First-principles data

Compound  Symmetry  Case  Theory  Remark  Result
C₂CoSc  P4/nmm, No. 129  -  HSE06  -  electronic density of states near the Fermi level (within about 0.2 eV) 0.091 states/eV per atom
HfP₂Sc₂  P4/mbm, No. 127  -  optB88-vdW  -  electronic density of states near the Fermi level (within about 0.2 eV) 0.819 states/eV per atom
O₆Ru₂Zn  P4₂/mnm, No. 136  (001) surface plane, 9.1 Å thick  r²SCAN  -  electronic density of states near the Fermi level (within about 0.2 eV) 0.556 states/eV per atom
S₈SnTaW₂  Cm, No. 8  ultrathin sheet, 1-layer  mBEEF  -  electronic density of states near the Fermi level (within about 0.2 eV) 0.330 states/eV per atom
GeRhZr  Pnma, No. 62  (010) surface plane, 4.0 Å thick  PBEsol  doubtful: the average over energy may be far from the value at the Fermi level itself, and can even change the other way  electronic density of states near the Fermi level (within about 0.2 eV) 0.789 states/eV per atom
Co₃Si  Pm-3m, No. 221  (111) surface plane, 11.9 Å thick  PBEsol  -  electronic density of states near the Fermi level (within about 0.2 eV) 1.398 states/eV per atom; spin polarization near the Fermi level -16.71 %; largest atomic spin magnetic moment 1.190 μB
AgCo₃Cu₃  R3m, No. 160  -  MS-PBEl  -  electronic density of states near the Fermi level (within about 0.2 eV) 0.605 states/eV per atom; spin polarization near the Fermi level -50.96 %; largest atomic spin magnetic moment 1.808 μB
Ti2Se3  R-3c  (10-11) surface, 10.3 Å film  LDA  -  electronic density of states near the Fermi level (within about 0.2 eV) 0.674 states/eV per atom
Cr₈Rh  I4/mmm, No. 139  (101) surface plane, 10.8 Å thick  HISS  -  electronic density of states near the Fermi level (within about 0.2 eV) 0.562 states/eV per atom
S₄VW  Pmma, No. 51  ultrathin sheet, 1-layer  r²SCAN  -  electronic density of states near the Fermi level (within about 0.2 eV) 0.442 states/eV per atom
MoPd5  P-62m  (10-10) surface, 12.4 Å film  r²SCAN  -  electronic density of states near the Fermi level (within about 0.2 eV) 0.952 states/eV per atom
NbSnTi₂  Cmcm, No. 63  (001) surface plane, 9.4 Å thick  LDA  -  electronic density of states near the Fermi level (within about 0.2 eV) 1.145 states/eV per atom
Ta3Mo4  R-3m  -  HISS  -  electronic density of states near the Fermi level (within about 0.2 eV) 0.408 states/eV per atom
Fe₃SiZr₂  P6₃/mmc, No. 194  (10-10) surface plane, 4.3 Å thick  r2SCAN+rVV10  -  electronic density of states near the Fermi level (within about 0.2 eV) 0.983 states/eV per atom; spin polarization near the Fermi level -22.81 %; largest atomic spin magnetic moment 2.757 μB
Zr2IrZn  P21/m  -  LDA  -  electronic density of states near the Fermi level (within about 0.2 eV) 0.516 states/eV per atom
AlAu₄Pd  Amm2, No. 38  (010) surface plane, 4.0 Å thick  r²SCAN  doubtful  electronic density of states near the Fermi level (within about 0.2 eV) 0.446 states/eV per atom
ScTiIrNi  F-43m  (110) surface, 6.6 Å film  rMS-RPBEl  -  electronic density of states near the Fermi level (within about 0.2 eV) 0.827 states/eV per atom
La₃N₂S  P-3m1, No. 164  (11-20) surface plane, 7.6 Å thick  HSE06  -  electronic density of states near the Fermi level (within about 0.2 eV) 0.402 states/eV per atom
ZrCoPt2  -  (100) film, about 8 Å thick ({110} on the underlying tetragonal axes), with Ni for the outermost Co  r²SCAN  -  electronic density of states near the Fermi level (within about 0.2 eV) 0.863 states/eV per atom; spin polarization near the Fermi level -39.98 %; largest atomic spin magnetic moment 1.886 μB
B19 AuTi  -  (100) surface plane, 13.8 Å thick  HSE06  -  electronic density of states near the Fermi level (within about 0.2 eV) 0.475 states/eV per atom; spin polarization near the Fermi level -2.43 %; largest atomic spin magnetic moment 1.244 μB
MoNiTi₂  P4/mmm, No. 123  (110) surface plane, 8.7 Å thick  PBEsol  -  electronic density of states near the Fermi level (within about 0.2 eV) 1.109 states/eV per atom
CaMgSc2Zn4  R-3m  -  r2SCAN+rVV10  -  electronic density of states near the Fermi level (within about 0.2 eV) 0.499 states/eV per atom
CuPd₃Pt₂  P4/mmm, No. 123  (110) surface plane, 5.8 Å thick  HSEsol  -  electronic density of states near the Fermi level (within about 0.2 eV) 0.555 states/eV per atom
Au₂RhSc  I-4m2, No. 119  (100) surface plane, 4.0 Å thick  PBEsol  doubtful  electronic density of states near the Fermi level (within about 0.2 eV) 0.512 states/eV per atom
Rh₃W₂Zn  P4/mmm, No. 123  (110) surface plane, 7.8 Å thick  r2SCAN+SOC  -  electronic density of states near the Fermi level (within about 0.2 eV) 0.790 states/eV per atom
AgMg₄Sc₃  P4/mmm, No. 123  (110) surface plane, 7.4 Å thick  r2SCAN+SOC  -  electronic density of states near the Fermi level (within about 0.2 eV) 1.074 states/eV per atom
PtSe₂TaTe₂  Pm, No. 6  -  LDA  doubtful: the average over energy may be far from the value at the Fermi level itself, and can even change the other way  electronic density of states near the Fermi level (within about 0.2 eV) 0.566 states/eV per atom
GeTh₂  I4/mcm, No. 140  -  r2SCAN+rVV10  -  electronic density of states near the Fermi level (within about 0.2 eV) 0.614 states/eV per atom
CuHfPdSi₂  I-4m2, No. 119  (100) surface plane, 3.8 Å thick  HSE12s  -  electronic density of states near the Fermi level (within about 0.2 eV) 0.325 states/eV per atom
Co₄Cu₂Ni  R3m, No. 160  (11-20) surface plane, 4.9 Å thick  WC  -  electronic density of states near the Fermi level (within about 0.2 eV) 1.117 states/eV per atom; largest atomic spin magnetic moment 1.888 μB
Ni₂W  P6/mmm, No. 191  -  PBEsol  -  electronic density of states near the Fermi level (within about 0.2 eV) 0.764 states/eV per atom; ⟨v_F⟩ 4.343 10⁵ m/s; Hill-averaged shear modulus G_H 111.7 GPa; Young's modulus (Voigt–Reuss–Hill average) 295.9 GPa; c11 466.6 GPa; c12 223.7 GPa
YTi2Ga2  I4/mmm  (100) surface, 6.0 Å film  HSE06  doubtful: the cells may be in different spin or electronic states, so their differences needn't come from the stated change  electronic density of states near the Fermi level (within about 0.2 eV) 0.471 states/eV per atom; spin polarization near the Fermi level -10.45 %; largest atomic spin magnetic moment 1.615 μB